DFT results

hexagonal ZnLiSb / HSE06 / theoretical energy gap: 1.0 eV